First-principles data

| crystal | space group | case | theory | remark | result |
|---|---|---|---|---|---|
| C2H5* → C2H4* + H* on Al/Sc-terminated Al3Sc(111) | - | - | optB88-vdW//rev-vdW-DF2 | not checked against measurements | energy of reaction with all species adsorbed separately -0.01 eV |
| cubic molybdenum | Im-3m | in biaxial tension in (111), equal strains in the plane, free along its normal | PBEsol | past the first instability in r2SCAN | average in-plane true stress at 6% biaxial strain 22.1 GPa; average in-plane true stress at 8% biaxial strain 27.6 GPa; average in-plane true stress at 10% biaxial strain 32.2 GPa; average in-plane true stress at 12% biaxial strain 35.7 GPa; average in-plane true stress at 14% biaxial strain 38.3 GPa; average in-plane true stress at 16% biaxial strain 39.8 GPa |
| Zn-Hf co-doped wurtzite Al0.67Sc0.33N with 8.33% Zn and 8.33% Hf on the cation sites | - | stress-free, one quasi-random Al24Sc16Hf4Zn4N48 cell, single domain | PBEsol | the same calculation in r2SCAN+rVV10 missed its lab check; uncertain, as one strain is very soft | d31 -31.6 pm/V; d15 -2.1 pm/V |
| hydrogen interstitial (H_i) in amorphous In-Zn oxide with In:Zn = 2:1 | - | charge -1, as a hydroxyl whose O is bonded to Zn at 2.12 Å, In at 2.17 Å, In at 2.30 Å, with the next O 1.96 Å from H | r2SCAN | a learned potential made the glass; this method's wavenumbers just missed their lab check | ν_O-H (harmonic) 3478 cm-1; R_O-H 0.979 Å; H Bader charge 0.60 e |
| (2×2)-O_hcp/Ru(0001) at θ_O = 0.25 | - | C atom (in C9H9O3Ru; bonded to 2 H and C, and to Ru of the surface) of the adsorbed product of the step Ru(dmbd)(CO)3 → C9H9O3Ru* + H* (Ru(dmbd)(CO)3 dissociates at a C-H bond of one of the diene's methyls; dmbd = 2,3-dimethylbutadiene), coverage 0.99 per nm² | r²SCAN on r²SCAN+rVV10 geometries | the product may have lower forms | Bader effective charge of carbon in the ground state -0.15 e; Bader charge of C with the core hole (hole charge included) -1.13 e; core-hole-induced increase in the adsorbate's Bader electron count (overestimates CT) 0.80 |
| Si(100)-(2×1), with one H on each dimer atom | - | reaction Si-H* + AlMe2(OiPr) → Si-AlMe(OiPr)* + CH4 (ligand exchange on a hydrogen-ended surface), 1.18 nm² cell | rev-vdW-DF2//r²SCAN+rVV10 | not checked against measurements | binding energy before reaction (negative if bound) -0.50 eV; energy of the separated products relative to the separated reactants -0.82 eV; product-complex energy relative to the separated reactants (products adsorbed, not yet desorbed) -0.98 eV; energy cost of desorbing the gaseous product from the surface 0.16 eV |
| amorphous In-Ga-Zn-O (In:Ga:Zn = 1:3:6) | - | O atom (bonded to 1 Ga and 3 Zn; 2.69 Å from the defect) at an O vacancy holding one H (charge +1; as H on metal; the missing O was bonded to 1 In, 2 Ga and 1 Zn; nearest metals Ga at 1.8 Å, Zn at 1.9 Å, In at 2.6 Å, Ga at 2.9 Å and Ga at 3.3 Å) | HSE06 on r²SCAN geometries | such values missed their lab check; a learned potential made the glass; includes a lasting rearrangement of the glass | C_Q(¹⁷O) -2.72 MHz |
| aqueous SiF3-OSi(OH)2F + H3PO4 reaction (Si–O cleavage, SiO2 cluster model) | - | 3 further explicit waters, etchant at 1 mol/L, an alternative to the lowest path found, associative path | LC-ωPBE-D3(BJ)/SMD//B3LYP-D4 | this method missed its lab check | ΔG‡ at 25 °C (maximum rise in G from the reactants or any prior minimum) 53.1 kJ mol⁻¹ |
| gas-phase dissociative attachment (e + Pt(OH)2 → OH + Pt(OH)⁻) | - | - | B2GP-PLYP-D3(BJ)//ωB97X-D3(BJ) | not checked against measurements; a ground state's spin is unsure | Eth (thermochemical, 0 K) 1.54 eV |
| cubic rhodium | Fm-3m | freestanding 0.38-nm-thick (100)-oriented thin film, 2 atomic layers, 300 K, current along [001] | r2SCAN | not checked against measurements; magnetic here, unlike the bulk, perhaps spuriously; functionals differ widely on its moments | ballistic Landauer conductance per width 9.50 G₀/nm; conductance per unit cross-section in the ballistic limit 1.93 ×10¹⁵ S/m²; ballistic conductance per unit area relative to bulk 0.814; bulk-normalized conductivity (CRTA, same τ as bulk) 0.578; percentage of ballistic conductance carried by majority-spin electrons 36 % |
| hafnon (hafnium silicate) | - | Al on the Si site (Al_Si), charge +1, spin 1, about C2 symmetry, nucleus: Hf with 8 O at 2.05 to 2.29 Å, 2.19 Å from the atom with the most spin, mean of 2 alike | DD-PBE0 on HSE06 geometries | a lower, rearranged state exists; the isotropic part lacks core polarization | ¹⁷⁷Hf Fermi contact hyperfine interaction -7.17 MHz; ¹⁷⁷Hf dipolar HFC A_dip (A∥ = A_iso + 2A_dip) -0.39 MHz |
| monoclinic ZrO2 | P21/c | Co on Zr's site, in its lowest form at each charge | r2SCAN | the supercell may bias an open shell's anisotropy; not checked against measurements | slope of defect formation energy vs. (001) biaxial tensile strain, charge state -1, Fermi level at VBM 63 meV/%; strain derivative of the defect formation energy under uniaxial tension along [100], charge state -1, Fermi level at the VBM -14 meV/% |